We ran r2SCAN on Ti2MnCo5B2 (P4/mbm, no. 127) and found that its minimum Co–B interatomic distance is 2.04 Å, its minimum Ti–B interatomic distance is 2.43 Å and its minimum Mn–Co interatomic distance is 2.44 Å.
When beta-HfB2O5 is calculated with r2SCAN, the minimum B–O interatomic distance is 1.42 Å and the minimum Hf–O interatomic distance is 2.08 Å.
We ran r2SCAN+U on Na2Ni2MnO6 (C2/m, no. 12) and found that its minimum Ni–O interatomic distance is 1.88 Å, its minimum Mn–O interatomic distance is 1.90 Å and its minimum Na–O interatomic distance is 2.32 Å.
We ran r2SCAN on Cr5As4 (I4/m, no. 87) and found that its minimum Cr–As interatomic distance is 2.49 Å.
We ran r2SCAN+rVV10 on Cs2YGaBr6 (P21/c, no. 14) and found that its minimum Y–Br interatomic distance is 2.78 Å, its minimum Ga–Br interatomic distance is 3.00 Å and its minimum Cs–Br interatomic distance is 3.62 Å.
We ran r2SCAN on Hf3Ti4 (P63/m) and found that its minimum Ti–Ti interatomic distance is 2.92 Å and its minimum Hf–Ti interatomic distance is 2.98 Å.
We ran r2SCAN+rVV10 on K3Tm2YSe6 (C2/m) and found that its minimum Tm–Se interatomic distance is 2.84 Å, its minimum Y–Se interatomic distance is 2.87 Å and its minimum K–Se interatomic distance is 3.24 Å.
We ran r2SCAN+U on SrCrAmNbO6 (F-43m, no. 216) and found that its minimum Cr–O interatomic distance is 1.97 Å, its minimum Nb–O interatomic distance is 1.98 Å, its minimum Am–O interatomic distance is 2.79 Å and its minimum Sr–O interatomic distance is 2.79 Å.
We ran r2SCAN on ZrV14W (Cmmm, no. 65) and found that its minimum V–V interatomic distance is 2.52 Å, its minimum V–W interatomic distance is 2.67 Å and its minimum Zr–V interatomic distance is 2.67 Å.
When ZrPdCuAl (P-6m2, no. 187) is calculated with r2SCAN, the minimum Cu–Al interatomic distance is 2.53 Å, the minimum Pd–Al interatomic distance is 2.58 Å, the minimum Zr–Pd interatomic distance is 2.74 Å and the minimum Zr–Cu interatomic distance is 2.79 Å.
We ran r2SCAN+rVV10 on KErTe4 (P4/nbm, no. 125) and found that its minimum Te–Te interatomic distance is 2.80 Å, its minimum Er–Te interatomic distance is 3.17 Å and its minimum K–Te interatomic distance is 3.60 Å.
We ran r2SCAN+rVV10 on C15H19IN2O2S (P-1) and found that its minimum H–N interatomic distance is 1.03 Å, its minimum C–H interatomic distance is 1.08 Å, its minimum C–N interatomic distance is 1.35 Å, its minimum C–C interatomic distance is 1.38 Å, its minimum O–S interatomic distance is 1.43 Å and its minimum H–I interatomic distance is 2.57 Å.
We ran r2SCAN on Y11Pt4Al9 (Cmmm, no. 65) and found that its minimum Y–Pt interatomic distance is 2.78 Å, its minimum Al–Al interatomic distance is 2.84 Å, its minimum Pt–Al interatomic distance is 2.85 Å and its minimum Y–Al interatomic distance is 3.12 Å.
We ran r2SCAN on NaCaAlH6 (F-43m, no. 216) and found that its minimum Al–H interatomic distance is 1.72 Å, its minimum Ca–H interatomic distance is 2.53 Å and its minimum Na–H interatomic distance is 2.53 Å.
When Hg2GeSe4 (I-4, no. 82) is calculated with r2SCAN+rVV10, the minimum Ge–Se interatomic distance is 2.38 Å and the minimum Hg–Se interatomic distance is 2.67 Å.
We ran r2SCAN on Mg2(SO3)(SO4) (P-1, no. 2) and found that its minimum S–O interatomic distance is 1.45 Å and its minimum Mg–O interatomic distance is 1.96 Å.